First-principles data

r2SCAN+rVV10 predicts that BaBi2Na2Rb2 in R-3m, #166 has a volume of 38.8 Å3/atom.

r2SCAN meta-GGA predicts that As2BaHfO8 in P-3, #147 has an electric field gradient (EFG) V_zz at barium nuclei of 2.04 ×10²¹ V/m², an asymmetry parameter η of the Ba EFG tensor of 0.00, an abs(C_Q) for Ba of 11.7 MHz, a highest pure quadrupole resonance frequency of barium of 5.83 MHz, an electric field gradient (EFG) V_zz at hafnium nuclei of -12.3 ×10²¹ V/m² and an asymmetry parameter η of the Hf EFG tensor of 0.00.

r2SCAN meta-GGA predicts that Ga2InLaPt in P4/nmm, #129 has a real permittivity ε′ at 633 nm of -3.7 and an imaginary permittivity ε″ at 633 nm of 27.

r2SCAN meta-GGA predicts that Au3Nb2 in I4/mmm, #139 has a perceptual lightness L* of 80, an a* coordinate in CIELAB color space of -2, a CIELAB yellow-blue coordinate b* of 4 and a C*_ab of 4.

r2SCAN meta-GGA gives DyO4Ta in P2/c, #13 an electron DOS effective mass of 3.0 m_e, a conduction band effective density of states N_c at room temperature of 1.3e+20 per cm³, a splitting between the lowest and second-lowest conduction bands of 0.12 eV, a m_h* of 2.2 m_e, a m*_DOS,h of 2.3 m_e and an effective valence band density of states (300 K) of 8.8e+19 per cm³.

r2SCAN meta-GGA gives Ti3CoAl2C in Fd-3m a 11 component of the elastic stiffness tensor in Voigt notation of 303 GPa, a 12 component of the elastic stiffness tensor in Voigt notation of 112 GPa and a 44 component of the elastic stiffness tensor in Voigt notation of 119 GPa.

r2SCAN meta-GGA gives Cr3MoV4 in Pmmm, #47 a log-log slope of magnetic moment versus volume of 5.93 and a modulus of hydrostatic compression of 138 GPa.

r2SCAN meta-GGA predicts that La3ThPa2N6 in C2/m has a bare intraband plasma frequency ħω_p of 3.07 eV, a minimum unscreened plasma energy over polarizations of 2.81 eV, an energy of the lowest-lying plasmon of 11.97 eV, a plasmonic figure of merit −ε′/ε″ at 633 nm of 0.17, a solar absorptance at zero transmittance of 52 % and a T_vis of a 10 nm film of 60 %.

r2SCAN+rVV10 gives Br5Rb4Tl in I4/m, #87 an electron DOS effective mass of 5.3 m_e, a conduction band effective density of states N_c at room temperature of 3.1e+20 per cm³, a splitting between the lowest and second-lowest conduction bands of 0.43 eV, a m_h* of 1.3 m_e, a m*_DOS,h of 5.1 m_e and an effective valence band density of states (300 K) of 2.9e+20 per cm³.

r2SCAN meta-GGA gives Ga2Ir3Mg2 in R-3m, #166 a hyperbolic bandwidth of 0.00 eV and an absorptive part ε_2 of the interband dielectric function averaged from 800 to 2500 nm of 40.

r2SCAN+U predicts that Ba2Fe3LaO8 in P4/mmm, #123 has an average Bader volume of Ba of 21.5 Å³, an average Bader volume of La of 17.2 Å³, an average Bader volume of Fe of 8.6 Å³ and an average Bader volume of O of 12.9 Å³.

r2SCAN meta-GGA gives Ba3O11Sc2Zn5 in F-43m, #216 a shear modulus μ of 51.1 GPa, a Young's modulus of 133 GPa, a Poisson ratio of 0.31, a crystal density of 5.72 g/cm3, a modulus of hydrostatic compression of 114 GPa and a Ranganathan–Ostoja-Starzewski anisotropy index of 0.32.